ScCu2GaO4 [C2/m] by MACE-MPA-0 (machine-learned potential) => shear modulus (Hill average) 48.84 GPa, Young's modulus (Hill average) 130.9 GPa, Poisson's ratio (Hill average) 0.341, longitudinal speed of sound in a polycrystal 6.258 km/s, transverse speed of sound in a polycrystal 3.077 km/s, elastic Debye temperature 445.6 K
MgBe4Au3 [R3] by MACE-MPA-0 (machine-learned potential) => shear modulus (Hill average) 27.59 GPa, Young's modulus (Hill average) 77.32 GPa, elastic constant C11 172.1 GPa, elastic constant C12 125.5 GPa, elastic constant C13 101.6 GPa, elastic constant C33 172.2 GPa
ZrO2 [P42/nmc] by r²SCAN => shear modulus (Hill average) 71.07 GPa, Young's modulus (Hill average) 189.4 GPa, elastic constant C11 375.2 GPa, elastic constant C12 227.8 GPa, elastic constant C13 62.91 GPa [measured: Young's modulus = 210 GPa (tetragonal, ceramic, Y2O3-stabilised (Y-TZP)); ZrO2 (monoclinic, P21/c): shear modulus = 96.5 GPa]
ordered SnS0.5Se0.5 [R-3m] by LDA => shear modulus (Hill average) 34.53 GPa, Young's modulus (Hill average) 87.80 GPa, elastic constant C11 108.7 GPa, elastic constant C12 33.19 GPa, elastic constant C13 50.72 GPa, elastic constant C33 88.90 GPa
GeHfN2 [R-3m] by r2SCAN+rVV10 => shear modulus (Hill average) 107.3 GPa, Young's modulus (Hill average) 268.1 GPa, elastic constant C11 348.9 GPa, elastic constant C12 87.27 GPa, elastic constant C13 90.69 GPa
Ti2MoN3 [P-3m1] by MACE-MPA-0 (machine-learned potential) => shear modulus (Hill average) 103.4 GPa, Young's modulus (Hill average) 273.2 GPa, elastic constant C11 414.7 GPa, elastic constant C12 184.4 GPa, elastic constant C13 211.5 GPa, elastic constant C33 279.6 GPa
TaMo2CrN4 [P3m1] by MACE-MPA-0 (machine-learned potential) => shear modulus (Hill average) 162.1 GPa, Young's modulus (Hill average) 422.3 GPa, elastic constant C11 543.6 GPa, elastic constant C12 224.6 GPa, elastic constant C13 248.4 GPa, elastic constant C33 713.5 GPa
Bi2O2Se [I4/mmm] by PBE+D3(BJ) => shear modulus (Hill average) 35.10 GPa, Young's modulus (Hill average) 92.30 GPa, elastic constant C11 158.6 GPa, elastic constant C12 73.18 GPa, elastic constant C13 43.47 GPa [measured: Young's modulus = 59.9 GPa]
In5P3Bi2 [I-4m2] by PBEsol => shear modulus (Hill average) 20.78 GPa, Young's modulus (Hill average) 54.88 GPa, elastic constant C11 86.34 GPa, elastic constant C12 26.40 GPa, elastic constant C13 40.54 GPa, elastic constant C33 70.72 GPa
CuCl [Fm-3m] by PBEsol => shear modulus (Hill average) 10.18 GPa, Young's modulus (Hill average) 29.24 GPa, elastic constant C11 90.34 GPa, elastic constant C44 9.59 GPa, transverse speed of sound in a polycrystal 1.393 km/s [measured: CuCl (F-43m): shear modulus = 8.9 GPa, Young's modulus = 24.8 GPa; CuCl (zincblende, F-43m): transverse speed of sound = 1.456 km/s (Hill average from single-crystal stiffnesses, ultrasonic pulse)]
Tl3BrI2 [P4/mmm] by PET-OMAD-S (machine-learned potential) => shear modulus (Hill average) 8.85 GPa, Young's modulus (Hill average) 23.43 GPa, elastic constant C11 38.30 GPa, elastic constant C12 14.43 GPa, elastic constant C13 14.28 GPa, elastic constant C33 37.29 GPa
CuZn5O6 [P31m] by MACE-MPA-0 (machine-learned potential) => shear modulus (Hill average) 32.33 GPa, Young's modulus (Hill average) 89.35 GPa, elastic constant C11 172.3 GPa, elastic constant C12 112.3 GPa, elastic constant C13 94.74 GPa, elastic constant C33 184.9 GPa
TaRuIrCo [Pmmm] by PET-OMat-S (machine-learned potential) => shear modulus (Hill average) 142.4 GPa, Young's modulus (Hill average) 362.2 GPa, Poisson's ratio (Hill average) 0.272, longitudinal speed of sound in a polycrystal 5.370 km/s, transverse speed of sound in a polycrystal 3.005 km/s, elastic Debye temperature 412.8 K
ordered Ge0.25Si0.75C [P3m1] by PET-OMat-S (machine-learned potential) => shear modulus (Hill average) 172.3 GPa, Young's modulus (Hill average) 400.6 GPa, elastic constant C11 449.0 GPa, elastic constant C12 95.34 GPa, elastic constant C13 48.40 GPa, elastic constant C33 496.3 GPa
La2ScNbO7 [Ama2] by MACE-MPA-0 (machine-learned potential) => shear modulus (Hill average) 54.51 GPa, Young's modulus (Hill average) 140.8 GPa, Poisson's ratio (Hill average) 0.291, longitudinal speed of sound in a polycrystal 5.750 km/s, transverse speed of sound in a polycrystal 3.121 km/s, elastic Debye temperature 427.8 K
HfNbC2 [P-6m2] by MACE-MPA-0 (machine-learned potential) => shear modulus (Hill average) 132.0 GPa, Young's modulus (Hill average) 341.4 GPa, elastic constant C11 458.0 GPa, elastic constant C12 160.2 GPa, elastic constant C13 180.3 GPa, elastic constant C33 521.5 GPa
Na2CdPb [F-43m] by PET-MAD-S 1.6 (machine-learned potential) => shear modulus (Hill average) 14.53 GPa, Young's modulus (Hill average) 37.03 GPa, elastic constant C11 37.07 GPa, elastic constant C12 22.48 GPa, elastic constant C44 22.98 GPa, Poisson's ratio (Hill average) 0.274
AuCs [Pm-3m] by PBEsol => shear modulus (Hill average) 8.21 GPa, Young's modulus (Hill average) 20.83 GPa, elastic constant C11 22.29 GPa, elastic constant C12 11.36 GPa, elastic constant C44 10.79 GPa
Ti3HfCP3 [R3m] by PET-MAD-S 1.6 (machine-learned potential) => shear modulus (Hill average) 93.81 GPa, Young's modulus (Hill average) 235.9 GPa, elastic constant C11 273.2 GPa, elastic constant C12 98.07 GPa, elastic constant C13 118.2 GPa, elastic constant C33 242.6 GPa
LiTi2N3 [Cmcm] by PBEsol => shear modulus (Hill average) 73.39 GPa, Young's modulus (Hill average) 187.6 GPa, Poisson's ratio (Hill average) 0.278, longitudinal speed of sound in a polycrystal 8.085 km/s, transverse speed of sound in a polycrystal 4.482 km/s, elastic Debye temperature 669.1 K
ordered GaP0.5As0.5 [P3m1], keeping the In2PAs lattice by PBEsol (remark: doubtful) => shear modulus (Hill average) 31.54 GPa, Young's modulus (Hill average) 62.82 GPa, elastic constant C11 64.19 GPa, elastic constant C12 2.02 GPa, elastic constant C13 -4.59 GPa, elastic constant C33 72.83 GPa
Pb3GeSn2 [Imm2] by MACE-MPA-0 (machine-learned potential) => shear modulus (Hill average) 7.90 GPa, Young's modulus (Hill average) 21.67 GPa, Poisson's ratio (Hill average) 0.371, longitudinal speed of sound in a polycrystal 2.341 km/s, transverse speed of sound in a polycrystal 1.060 km/s, elastic Debye temperature 107.1 K
SnSrHf2O6 [P4/mmm] by SevenNet-0 (machine-learned potential) => shear modulus (Hill average) 83.58 GPa, Young's modulus (Hill average) 215.6 GPa, elastic constant C11 327.3 GPa, elastic constant C12 96.57 GPa, elastic constant C13 91.21 GPa, elastic constant C33 324.4 GPa
Ru2Co3Ni3 [P4mm] by MACE-MPA-0 (machine-learned potential) => shear modulus (Hill average) 107.5 GPa, Young's modulus (Hill average) 276.9 GPa, elastic constant C11 318.7 GPa, elastic constant C12 161.9 GPa, elastic constant C13 168.7 GPa, elastic constant C33 329.2 GPa
ReFe2Si [Fm-3m] by SevenNet-0 (machine-learned potential) => shear modulus (Hill average) 35.27 GPa, Young's modulus (Hill average) 101.8 GPa, elastic constant C11 323.2 GPa, elastic constant C12 290.0 GPa, elastic constant C44 58.11 GPa, Poisson's ratio (Hill average) 0.444
YSc2GaN4 [P4/mmm] by LDA => shear modulus (Hill average) 134.7 GPa, Young's modulus (Hill average) 330.4 GPa, elastic constant C11 372.7 GPa, elastic constant C12 79.11 GPa, elastic constant C13 128.2 GPa, elastic constant C33 404.2 GPa
HgTe [F-43m] by PBE+D3 (remark: doubtful) => shear modulus (Hill average) 13.61 GPa, Young's modulus (Hill average) 37.31 GPa, elastic constant C44 20.06 GPa, transverse speed of sound in a polycrystal 1.343 km/s, elastic Debye temperature 136.4 K [measured: shear modulus = 14.6 GPa (290 K, Hill average from single-crystal stiffnesses), Young's modulus = 39.4 GPa (290 K, Hill average from single-crystal stiffnesses), C44 = 20.4 GPa (single crystal, 290 K), Debye temperature = 143 K (zincblende, T → 0 limit, from elastic constants, ultrasonic pulse superposition)]
OsPt2Ni [P4/mmm] by PET-OMat-S (machine-learned potential) => shear modulus (Hill average) 107.2 GPa, Young's modulus (Hill average) 282.9 GPa, elastic constant C11 352.6 GPa, elastic constant C12 218.8 GPa, elastic constant C13 206.1 GPa, elastic constant C33 383.1 GPa
YSi2TaO8 [I-4m2] by MACE-MPA-0 (machine-learned potential) => shear modulus (Hill average) 85.98 GPa, Young's modulus (Hill average) 224.8 GPa, elastic constant C11 352.9 GPa, elastic constant C12 68.91 GPa, elastic constant C13 122.8 GPa, elastic constant C33 438.3 GPa
In6Se7 [P21/m] by PET-OMAD-S (machine-learned potential) => shear modulus (Hill average) 16.89 GPa, Young's modulus (Hill average) 44.06 GPa, Poisson's ratio (Hill average) 0.304, longitudinal speed of sound in a polycrystal 3.093 km/s, transverse speed of sound in a polycrystal 1.642 km/s, elastic Debye temperature 186.1 K
cubic Na3PSe4 [I-43m] by r²SCAN => shear modulus (Hill average) 6.38 GPa, Young's modulus (Hill average) 17.54 GPa, elastic constant C11 40.92 GPa, elastic constant C12 14.53 GPa, elastic constant C44 3.74 GPa
Ba2SrTi3O9 [P-3m1] by MACE-MPA-0+D3(BJ) (machine-learned potential) => shear modulus (Hill average) 111.8 GPa, Young's modulus (Hill average) 278.0 GPa, elastic constant C11 336.7 GPa, elastic constant C12 107.1 GPa, elastic constant C13 98.79 GPa, elastic constant C33 341.9 GPa